DFT results

[transition-state theory on CCSD(T)//PBE0-D3(BJ)] the gas-phase reaction BMe2(OiPr) → BHMe2 + Me2CO (remark: not checked against measurements): log10 of the high-pressure-limit rate constant in s⁻¹ at 200 °C = -10.3, log10 of the high-pressure-limit rate constant in s⁻¹ at 300 °C = -6.2, log10 of the high-pressure-limit rate constant in s⁻¹ at 400 °C = -3.2
[transition-state theory on r2SCAN-D4//PBE0-D3(BJ)] gas-phase reaction Se(OMe)2 → SeH(OMe) + HCHO (remark: not checked against measurements): log10 of the high-pressure-limit rate constant in s⁻¹ at 200 °C = -5.2, log10 of the high-pressure-limit rate constant in s⁻¹ at 300 °C = -2.0, log10 of the high-pressure-limit rate constant in s⁻¹ at 400 °C = 0.3
[transition-state theory on PBE0-D3(BJ)] gas-phase reaction Sn(NiPr2)4 → SnH(NiPr2)3 + iPrN=CMe2 (remark: not checked against measurements): log10 of the high-pressure-limit rate constant in s⁻¹ at 200 °C = -13.0, log10 of the high-pressure-limit rate constant in s⁻¹ at 300 °C = -8.4, log10 of the high-pressure-limit rate constant in s⁻¹ at 400 °C = -5.1
[transition-state theory on ωB97M(2)//PBE0-D3(BJ)] gas-phase reaction Ti(tBu)4 → TiH(tBu)3 + Me2C=CH2 (remark: not checked against measurements): log10 of the high-pressure-limit rate constant in s⁻¹ at 200 °C = -4.6, log10 of the high-pressure-limit rate constant in s⁻¹ at 300 °C = -1.5, log10 of the high-pressure-limit rate constant in s⁻¹ at 400 °C = 0.7
[transition-state theory on PBE0-D3(BJ)] gas-phase reaction In(NHMe)3 → InH(NHMe)2 + HN=CH2 (remark: not checked against measurements): log10 of the high-pressure-limit rate constant in s⁻¹ at 200 °C = -5.3, log10 of the high-pressure-limit rate constant in s⁻¹ at 300 °C = -2.1, log10 of the high-pressure-limit rate constant in s⁻¹ at 400 °C = 0.2
[transition-state theory on r2SCAN-D4//PBE0-D3(BJ)] gas-phase reaction BiH2(vinyl) → BiH + C2H4 (remark: not checked against measurements; the products need a change of spin): log10 of the high-pressure-limit rate constant in s⁻¹ at 200 °C = 1.6, log10 of the high-pressure-limit rate constant in s⁻¹ at 300 °C = 3.7, log10 of the high-pressure-limit rate constant in s⁻¹ at 400 °C = 5.1
[transition-state theory on ωB97M(2)//PBE0-D3(BJ)] the gas-phase reaction Zr(NHiPr)(NMe2)3 → Zr(NH2)(NMe2)3 + propene (remark: not checked against measurements): log10 of the high-pressure-limit rate constant in s⁻¹ at 200 °C = -18.5, log10 of the high-pressure-limit rate constant in s⁻¹ at 300 °C = -13.0, log10 of the high-pressure-limit rate constant in s⁻¹ at 400 °C = -9.1
[transition-state theory on ωB97M-V//PBE0-D3(BJ)] gas-phase reaction Ta(iPr)Cl4 → TaHCl4 + propene (remark: not checked against measurements; the saddle lies below the separated products): log10 of the high-pressure-limit rate constant in s⁻¹ at 200 °C = 1.7, log10 of the high-pressure-limit rate constant in s⁻¹ at 300 °C = 3.6, log10 of the high-pressure-limit rate constant in s⁻¹ at 400 °C = 5.0
[transition-state theory on ωB97M-V//PBE0-D3(BJ)] gas-phase reaction GeH3(OtBu) → GeH2 + tBuOH (remark: not checked against measurements): log10 of the high-pressure-limit rate constant in s⁻¹ at 200 °C = -12.5, log10 of the high-pressure-limit rate constant in s⁻¹ at 300 °C = -7.9, log10 of the high-pressure-limit rate constant in s⁻¹ at 400 °C = -4.7
[transition-state theory on r2SCAN-D4//PBE0-D3(BJ)] gas-phase reaction Hf(vinyl)(OMe)3 → HfH(OMe)3 + C2H2 (remark: not checked against measurements): log10 of the high-pressure-limit rate constant in s⁻¹ at 200 °C = -9.1, log10 of the high-pressure-limit rate constant in s⁻¹ at 300 °C = -5.1, log10 of the high-pressure-limit rate constant in s⁻¹ at 400 °C = -2.3
[transition-state theory on ωB97M-V//PBE0-D3(BJ)] gas-phase reaction Si(OMe)3(O2CH) → SiH(OMe)3 + CO2 (remark: not checked against measurements): log10 of the high-pressure-limit rate constant in s⁻¹ at 200 °C = -13.1, log10 of the high-pressure-limit rate constant in s⁻¹ at 300 °C = -8.6, log10 of the high-pressure-limit rate constant in s⁻¹ at 400 °C = -5.4
[transition-state theory on CCSD(T)//PBE0-D3(BJ)] gas-phase reaction BiH2(NEtMe) → BiH + HNEtMe (remark: not checked against measurements; the products need a change of spin): log10 of the high-pressure-limit rate constant in s⁻¹ at 200 °C = -1.4, log10 of the high-pressure-limit rate constant in s⁻¹ at 300 °C = 1.2, log10 of the high-pressure-limit rate constant in s⁻¹ at 400 °C = 3.0
[transition-state theory on ωB97M-V//PBE0-D3(BJ)] the gas-phase reaction Ge(OiPr)4 → GeH(OiPr)3 + Me2CO (remark: not checked against measurements): log10 of the high-pressure-limit rate constant in s⁻¹ at 200 °C = -13.9, log10 of the high-pressure-limit rate constant in s⁻¹ at 300 °C = -9.1, log10 of the high-pressure-limit rate constant in s⁻¹ at 400 °C = -5.7
[transition-state theory on ωB97M(2)//PBE0-D3(BJ)] gas-phase reaction SiMe3(NiPr2) → SiMe3(NHiPr) + propene (remark: not checked against measurements): log10 of the high-pressure-limit rate constant in s⁻¹ at 200 °C = -18.3, log10 of the high-pressure-limit rate constant in s⁻¹ at 300 °C = -12.8, log10 of the high-pressure-limit rate constant in s⁻¹ at 400 °C = -8.9
[transition-state theory on CCSD(T)//ωB97M-V] gas-phase reaction SeH(OMe) → SeH2 + HCHO (remark: not checked against measurements): log10 of the high-pressure-limit rate constant in s⁻¹ at 200 °C = -14.8, log10 of the high-pressure-limit rate constant in s⁻¹ at 300 °C = -10.0, log10 of the high-pressure-limit rate constant in s⁻¹ at 400 °C = -6.6
[transition-state theory on PBE0-D3(BJ)] the gas-phase reaction AlCl2(OMe) → AlHCl2 + HCHO (remark: not checked against measurements; the saddle lies below the separated products): log10 of the high-pressure-limit rate constant in s⁻¹ at 200 °C = -7.2, log10 of the high-pressure-limit rate constant in s⁻¹ at 300 °C = -3.7, log10 of the high-pressure-limit rate constant in s⁻¹ at 400 °C = -1.1